| formula | space group | theory | median of the energy distribution of optical transitions [eV] |
|---|---|---|---|
| monoclinic Al2SeSBr2 | Pm | PBEsol+D3 | 6.897 |
| Ag2SiTeSe2 | Cmc21 | DFT-r2SCAN | 4.331 |